Computed values

formula	symmetry	case	method	remark	CBM depth below vacuum [eV]	observed
monoclinic Ca₃Ga₂Ge₄O₁₄	C2	(20-1) facet, terminated by O over Ca and O, from the bulk band edges	r2SCAN	-	2.7	-
orthorhombic SrCaSn₂O₆	Pmn2₁	(100) facet, terminated by 2 O over 2 Sn, from the bulk band edges	r2SCAN	-	3.6	-
triclinic RbNbO₃	-	(01-1) facet, terminated by half a plane of Rb over O, from the bulk band edges	r2SCAN	-	0.8	-
4H-SiC	-	(10-10) facet, terminated by SiC over Si₂C₂, from the bulk band edges	r2SCAN	-	3.3	SiC (4H, P63mc): electron affinity = 3.8 eV (approximate value)
cubic ZnSc₂O₄	Fd-3m	(100) facet, terminated by half a plane of Zn over Sc₂O₄, from the bulk band edges	r2SCAN	-	2.3	-
Ba8V7O22	C2/m	(001) surface, ending in Ba over O, from the bulk band edges	HSE06	The ionisation energy lies outside the usual range, so it may be wrong	0.7	-
cubic Sr₆HfO₈	Fm-3m	(210) facet, terminated by O over Sr₄O₂, from the bulk band edges	r2SCAN	-	0.0	-
orthorhombic Ba₅P₄	Pnma	(010) facet, terminated by P over 2 Ba, from the bulk band edges	r2SCAN+rVV10	-	3.1	-
trigonal Y₆ZnGe₂S₁₄	P3	(10-10) facet, terminated by half a plane of Zn over 2 S, from the bulk band edges	r2SCAN	-	3.3	-
orthorhombic RbPSe₆	Pca2₁	(010) facet, terminated by Se over Se and 2 Se, from the bulk band edges	r2SCAN+rVV10	-	3.7	-
ZnInGaO4	Cmcm	(010) surface, ending in 2 O over ZnGa, from the bulk band edges	r2SCAN	-	6.6	-
Sr3Cu3(PO4)4	C2/c	(100) surface, ending in O over Sr, from the bulk band edges	HSE06	-	2.9	-
orthorhombic Zr₂WO₄(PO₄)₂	-	(010) facet, terminated by 2 O over 2 O (out of WO₂), W (out of WO₂) and 2 P, from the bulk band edges	HSE06	-	5.9	-
scheelite SrWO₄	I4₁/a	(101) facet, terminated by Sr over O, from the bulk band edges	HSE06	-	0.8	-
orthorhombic Ba₆Bi₂Te₃O₁₈	Immm	(011) facet, terminated by Ba over O and 2 O, from the bulk band edges	HSE06	-	1.1	-
rhombohedral Ba₂ZnTeO₆	R-3m	(0001) facet, terminated by half a plane of Zn over BaO₃, from the bulk band edges	HSE06	-	0.8	-
rhombohedral Bi₆GeSe₁₀	R-3m	(0001) facet, terminated by Se over Bi, Se, Bi, Se, Se, Bi, Se and Ge, from the bulk band edges	r2SCAN+rVV10	-	5.0	-
hexagonal Er₃CuSnS₇	P6₃	(10-10) facet, terminated by half a plane of Cu over S, from the bulk band edges	r2SCAN	4f levels left out	4.2	-
monoclinic Cu₂MgSiTeSe₃	Cm	(110) facet, terminated by half a plane of Mg over Se, from the bulk band edges	r2SCAN	-	4.4	-
orthorhombic GeSe₂	Fdd2	(100) facet, terminated by half a plane of Ge over Se, from the bulk band edges	r2SCAN+rVV10	-	4.3	-
monoclinic KPrSiS₄	P2₁	(10-4) facet, terminated by K (out of K₂Pr₂Si₂) over S, half a plane of K₂Pr₂Si₂, 2 S, S, S, S, 2 S, KPr₂Si₂ (out of K₂Pr₂Si₂) and 2 S, from the bulk band edges	r2SCAN+rVV10	4f levels left out	1.4	-
monoclinic Sr₃PdIrO₆	C2/c	(010) facet, terminated by Sr₂O₂ over Sr, from the bulk band edges	r2SCAN	-	2.3	-
rhombohedral Cs₃Tl₂Cl₉	R-3c	(01-12) facet, terminated by half a plane of Cl over Cs, from the bulk band edges	r2SCAN+rVV10	-	4.9	-
tetragonal BeCdGe₂P₄	I-4	(100) facet, terminated by half a plane of P over P, from the bulk band edges	r2SCAN	-	4.0	-